compound & symmetry & case & theory & remark & result \\
\hline
Ru-doped Mo(110) with 0.25 ML Ru substituted in the surface layer & - & - & RPBE & the added element's arrangement is assumed & work function Φ 4.41 eV \\
amorphous InGaZnO_x (In/Ga/Zn molar ratio 2/1/2) & - & In atom (neighbours O at 2.08, 2.13, 2.14, 2.14 and 2.16 Å; nearest metal Ga at 3.12 Å; 4.3 Å from the defect) at an O vacancy (charge +1; the missing O was bonded to 1 In and 2 Ga; nearest metals Ga at 1.6 Å, Ga at 2.0 Å, In at 2.5 Å, Zn at 3.4 Å and Zn at 3.5 Å) & HSE06 on r²SCAN geometries & a learned potential made the glass; the structure isn't a minimum in HSE06; it may ionize in a larger cell; this form is never the stable one in HSE06 & s-channel spin population in the atom's projector augmented-wave sphere 0.003 electrons; spin-up minus spin-down p occupancy of the atom's PAW sphere 0.001 electrons; d-projected spin population within the atomic PAW sphere 0.000 electrons \\
NiAl & Pm-3m & Zn on Ni's site & RPBE + defect scattering theory & not checked against measurements & residual resistivity per atomic percent in the dilute limit 1.52 μΩ cm per at.% \\
O in place of one Al atom 2.3 Å below the Al-terminated θ-CuAl2(001) surface & - & O relaxes off the site & r²SCAN+rVV10 on rescaled rev-vdW-DF2 geometries & the same calculation in rev-vdW-DF2 missed its lab check on pure metals; metastable, as the impurity lies lower away from the site & ΔE for host + H2O(g) → host with O replacing one Al + H2(g) + Al(s) -0.47 eV; ΔE_seg (this site minus the equivalent site at 4.7 Å depth) 0.10 eV \\
InGaZnO4 in the amorphous phase & - & O atom (bonded to 2 In, 1 Ga and 1 Zn; 3.44 Å from the defect) at an O vacancy (charge 0; the missing O was bonded to 2 In and 1 Ga; nearest metals Ga at 1.7 Å, In at 1.9 Å, In at 2.7 Å, In at 3.5 Å and In at 3.6 Å) & HSE06 on r²SCAN geometries & such values missed their lab check; a learned potential made the glass & C_Q (e²qQ/h) of ¹⁷O 2.39 MHz \\
slab model of the monoclinic HfO2 (110) surface (P21/c, free-standing, 8 cation layers) & - & with 3 NH in place of 3 O per face in a 38 Å² surface unit cell & LDA on r²SCAN+rVV10 geometries & not checked against measurements; sensitive to the arrangement of H & absolute vacuum-level difference between the two surfaces 0.00 eV \\
Ru(0001), with a quarter layer of O in hcp hollows (2×2) & - & C atom (bonded to 2 H and 2 C) of intact adsorbed Si(nPr)Cl3, coverage 0.99 per nm² & r²SCAN ΔSCF on r²SCAN+rVV10 geometries & not checked against measurements; at best metastable, as a reacted form is lower & core-level C 1s binding-energy shift (relative to C bonded to 2 H and 2 C in gaseous Si(nPr)Cl3, after adding the adsorbate-free surface's work function) -0.87 eV; initial-state part of the C 1s shift (relative to C bonded to 2 H and 2 C in gaseous Si(nPr)Cl3, after adding the adsorbate-free surface's work function) 0.78 eV; final-state (screening) part of the C 1s shift (relative to C bonded to 2 H and 2 C in gaseous Si(nPr)Cl3, after adding the adsorbate-free surface's work function) -1.65 eV \\
bare MgO(100) & - & C atom (in C5H7O2; bonded to 3 H and C; one of 2 alike) of reacted acetylacetone (enol) (split into C5H7O2 (on Mg) and H (on O)), coverage 0.71 per nm² & r²SCAN+rVV10 & other products may be lower & interatomic distance between bonded C and H atoms 1.09 angstrom; bond distance R(C–C) 1.51 angstrom; Δz above the uppermost heavy atom of the adsorbate-free surface 3.7 angstrom \\
the gas-phase reaction MoI → Mo + I & - & - & CCSD(T)//PBE0-D3(BJ) & - & bond dissociation enthalpy at 298 K 249.7 kJ/mol \\
formation of SiOC(CH3)(CHC(CH3)(O))* and I* from SiIOC(CH3)(CHC(CH3)(O))* on MnP-structured RhSi(011) terminated by Si atoms (axes chosen so that b < a < c) & - & - & optB88-vdW//rev-vdW-DF2 & the same calculation in rev-vdW-DF2 missed its lab check & forward barrier Ea,fwd, referenced to the adsorbed reactant 0.79 eV \\
beta-Si3N4 & P63/m & P on Si's site next to Ti on Si's site, charge +1, C1 symmetry & DFT (r2SCAN) & - & ⟨d(P–N)⟩ over 4 N neighbors of the defect P 1.648 angstrom; total spin magnetic moment 0 Bohr magnetons \\
wurtzite aluminum nitride & P63mc & O replacing N complexed with an Al vacancy defect, charge-state-specific ground-state geometry & hybrid DFT (HSE06) & not checked against measurements & hydrostatic strain-induced shift in formation energy for charge state q = -1 at ΔV/V = -1.5%, with EF at the valence band maximum 48 meV; hydrostatic strain-induced shift in formation energy for charge state q = -1 at ΔV/V = +1.5%, with EF at the valence band maximum -63 meV; ΔE_form (-2% biaxial strain, (001) plane, q = -1, EF at VBM) 252 meV; ΔE_form (+2% biaxial strain, (001) plane, q = -1, EF at VBM) -407 meV; change in defect formation energy at -1% strain under uniaxial stress along [100] for charge state -1, most favorable orientation, Fermi level at the VBM 27 meV; change in defect formation energy at +1% strain under uniaxial stress along [100] for charge state -1, most favorable orientation, Fermi level at the VBM -86 meV \\
cleavage of adsorbed CH3N into adsorbed CH3 and one N adatom on the Si-terminated (021) face of TiSi2 in the C49 structure (lattice constants ordered a < c < b) & - & - & harmonic transition-state theory on RPBE//rev-vdW-DF2 & - & log10 of the forward rate constant in s⁻¹ at 200 °C -3.6; log10 of the forward rate constant in s⁻¹ at 300 °C -0.5; log10 of the forward rate constant in s⁻¹ at 400 °C 1.8; log10(k_rev/s⁻¹) at 300 °C, per site at unit coverages -7.3 \\
otherwise H-covered Ge0.875Sn0.125(001)-2×1, strained to the lattice of Ge (−1.9%) & - & reaction Cl* + H* → HCl(g) (recombinative desorption) at the two atoms of one dimer (Ge-Cl and Ge-H), 2.56 nm² cell & transition-state theory on RPBE//r²SCAN+rVV10 & r2SCAN+rVV10 missed its lab check on barriers; one random arrangement of the alloy; the products lie above the transition state & log10(k/s⁻¹) at 300 °C 0.5; log10(k/s⁻¹) at 400 °C 2.4; log10(k/s⁻¹) at 500 °C 3.8 \\
gaseous Hf(OMe)4(PH3)⁻ & - & doublet, anion of: tetramethoxo(phosphine)hafnium & ωB97X-D3(BJ) & the ion is at best metastable & charge on the Hf atom from Hirshfeld population analysis (HPA) 0.62 e; minimum Hirshfeld fragment charge q(OMe) of one methoxo ligand -0.35 e; highest Hirshfeld charge on a methoxy ligand -0.34 e; net Hirshfeld charge of the phosphine fragment -0.23 e; spin population (Hirshfeld) of the hafnium atom 0.33; Hirshfeld spin population ρs of each OCH₃ ligand 0.02 \\
interstitial O in amorphous In-Ga-Zn-O with an In:Ga:Zn atomic ratio of 1:4:1 & - & EF at the CBM, referenced to ½O2 & HISS & a learned potential made the glass; not checked against measurements, and a related check on crystals missed & σ of the defect formation energy E^f over all sampled sites for q = 0 0.37 eV; σ of the defect formation energy E^f over all sampled sites for q = -2 0.46 eV \\
an isolated pair of neutral Li and Sb atoms & - & lowest electronic state found, relative to the separate atoms & scalar-relativistic LDA & not checked against measurements & V(r = 1.4 Å) 6.938 eV; V(r = 1.5 Å) 4.778 eV; V(r = 1.6 Å) 3.237 eV; V(r = 1.8 Å) 0.739 eV; V(r = 2 Å) -0.695 eV; V(r = 2.2 Å) -1.550 eV \\
polar Pca2₁ phase of ZrO2 with 3.12 cat.% Al and F on 1.56% of anion sites & - & at zero stress, single quasirandom Zr31AlO63F supercell without domain walls, tensor axes: 1 long axis, 3 along P (P = 0 in fluorite) & r²SCAN+rVV10 & not checked against measurements & piezoelectric constant e33 -1.65 C/m²; piezoelectric constant e31 -1.89 C/m²; piezoelectric constant e32 -1.96 C/m²; piezoelectric constant e15 -0.32 C/m²; piezoelectric constant e24 0.71 C/m² \\
ruthenium aluminide (RuAl) & Pm-3m & Cl at a vacancy trap on the Al sublattice, Cl adjacent to 8 Ru and 6 Al & DFT (r2SCAN) & rough, from a coarse k-mesh & relaxation volume 0.9 Å³ \\
removal of one neutral fluorine atom from NiF(OH)⁺ in vacuum to leave Ni(OH)⁺ & - & - & ωB97M-V//ωB97X-D3(BJ) & not checked against measurements & fragmentation energy at 0 K 2.37 eV \\
α-quartz SiO2(0001) with 9.7 F per nm² & - & etch step (*O)2SiF2 + ClF3(g) → (*O)SiF3 + *OClF2 (ClF3 breaking the Si-O back bond), 1.44 nm² surface cell & transition-state theory on ωB97M-V//r²SCAN+rVV10 with a CCSD(T) cluster correction & r2SCAN+rVV10 missed its lab check on barriers; a lower path may exist & common logarithm of the reaction frequency per free site in s⁻¹ at 25 °C, gas supplied at 1 Torr -20.8; common logarithm of the reaction frequency per free site in s⁻¹ at 250 °C, gas supplied at 1 Torr -12.0; common logarithm of the reaction frequency per free site in s⁻¹ at 600 °C, gas supplied at 1 Torr -7.1; log10 of the surface reaction rate constant in s⁻¹ at 25 °C, from the adsorbed state -13.8; log10 of the surface reaction rate constant in s⁻¹ at 250 °C, from the adsorbed state -3.5; log10 of the surface reaction rate constant in s⁻¹ at 600 °C, from the adsorbed state 2.0 \\
gas-phase dissociative electron attachment e⁻ + RuCpEt(CO)2 → RuCp(CO)2 + C2H5⁻ & - & - & r²SCAN-D4//ωB97X-D3(BJ) & not checked against measurements & thermochemical threshold at 0 K 2.48 eV \\
Ti(OH)3-NHTi(OH)3 + H2PO4⁻ reaction in water (Ti–N cleavage, cluster model of an oxidized Ti nitride surface) & - & 3 extra explicit H2O, [etchant] = 1 M, incoming ligand coordinates to the metal first & ωB97M-V/SMD//B3LYP-D4 & this method missed its lab check; includes the metal's uptake of water; the metal may hold too few waters; forms with a further bridge, which can be much lower, were left out & ΔEel(separated reactants → reactant complex) -74.4 kJ/mol; electronic energy change from the separated reactants to the first transition state (forming the Ti-O bond) -70.0 kJ/mol; electronic energy of the pre-cleavage intermediate bearing a new non-water ligand on the metal, referenced to the free reactants -131.8 kJ/mol; electronic energy of the second transition state (Ti–N bond breaking) with respect to the isolated reactants -80.5 kJ/mol; electronic energy ΔE of the product complex referenced to the free reactants -142.3 kJ/mol \\
reaction of Co(CH2CHCH2)(CO)3 with HCl to form CoCl(CO)3 and CH3CHCH2 in the gas phase & - & - & transition-state theory with Eckart tunneling on ωB97M-V//ωB97X-D3(BJ) & this method missed its lab check on rates; needs a change of spin, so may be far slower & log10 of the per-collision reaction efficiency for the triplet channel at 100 °C in the high-pressure limit -11.6; log10 of the per-collision reaction efficiency for the triplet channel at 200 °C in the high-pressure limit -9.6; log10 of the per-collision reaction efficiency for the triplet channel at 300 °C in the high-pressure limit -8.2; log10 of the per-collision reaction efficiency for the triplet channel at 400 °C in the high-pressure limit -7.3 \\
cubic indium(III) oxide & - & vacancy-assisted diffusion of substitutional S on O sites, path: the lowest for long-range travel, charge +2 & DFT (r2SCAN) & a rival form or path lies close; not checked against measurements & diffusion barrier at -1.5% volume change under isotropic (hydrostatic) strain 2.603 eV; diffusion barrier at +1.5% volume change under isotropic (hydrostatic) strain 2.337 eV; Em at -2% biaxial (001) in-plane strain, most favourable orientation 2.860 eV; Em at +2% biaxial (001) in-plane strain, most favourable orientation 2.363 eV; migration energy at -1% strain under uniaxial stress along [110], most favorable orientation 2.540 eV; migration energy at +1% strain under uniaxial stress along [110], most favorable orientation 2.389 eV \\
Al(C2H5)3Br(ads) → Al(C2H5)2Br(ads) + C2H5(ads) on Al3Ti(110) with Al termination & - & - & harmonic transition-state theory on RPBE//rev-vdW-DF2 & only an estimate, as no saddle converged; a reactant or product has no intact minimum & log10 of the forward rate constant in s⁻¹ at 200 °C 9.2; log10 of the forward rate constant in s⁻¹ at 300 °C 9.8; log10 of the forward rate constant in s⁻¹ at 400 °C 10.3 \\
wurtzite-type AlN with yttrium substituted on 16.7% of the cation sites & - & (0001) film, εxx = εyy = +3%, single SQS cell (Al40Y8N48) & DFT-PBEsol & not checked against measurements & longitudinal bulk acoustic wave velocity along the c axis, open circuit 8.62 km s⁻¹ \\
perovskite SrTiO3 with 1 La for Sr and 1 Al for Ti in 4 formula units & - & lowest arrangement found, (111) film at -2% biaxial strain, space group P1, pseudocubic axes a ≤ b ≤ c & PBEsol on r²SCAN+rVV10 geometries & this method missed its lab check; for one orientation of the dopants & optical dielectric constant along the a axis 5.63; b-axis optical permittivity 5.77; cc component of the high-frequency dielectric tensor ε∞ 5.70 \\
fourth intermediate in the aqueous cleavage of the Si-N bond of Si(NH2)F2-N(SiH3)2 (a cluster model of silicon nitride) by HF2⁻ & - & 3 further explicit waters, etchant at 1 mol/L, associative path; at this point: adduct & B3LYP-D4/C-PCM & - & Si–N_LG distance (LG: leaving group) 1.825 angstrom; Si-O bond length (entering group) 1.784 angstrom; angle of the new bond relative to the bond to the leaving group 94 degrees \\
aqueous cleavage of the Si-Si bond of SiH3-SiH3 (a cluster model of silicon) by water & - & model with 3 extra explicit waters, reacting directly in pure water without forming an adduct & PBE0-D3(BJ)/SMD//B3LYP-D4 & this method missed its lab check; the change with temperature is unreliable & decadic logarithm of the Eyring–Polanyi rate per bond in s⁻¹ at 80 °C in neat water -7.1; decadic logarithm of the Eyring–Polanyi rate per bond in s⁻¹ at 160 °C in neat water -4.7 \\
gas-phase reaction SeHCl → SeH + Cl & - & - & ωB97M-V//PBE0-D3(BJ) & - & bond dissociation enthalpy at 298 K 247.2 kJ/mol; Gibbs free energy change of the reaction at 298 K and 1 bar 215 kJ/mol; Gibbs free energy change of the reaction at 500 K and 1 bar 194 kJ/mol; Gibbs free energy change of the reaction at 700 K and 1 bar 171 kJ/mol \\
Ge(100)-(2×1), with one H on each dimer atom & - & etch step (*Ge)2(*GeH)GeF + HF(g) + H2O(g) → (*Ge)2GeF2 + *GeH2 + H2O(g) (HF breaking the Ge-Ge dimer bond, with H2O as the proton's relay), 1.28 nm² cell & r²SCAN+rVV10 & so low a frequency is only rough & TS imaginary frequency (lower bound) 111 1/cm \\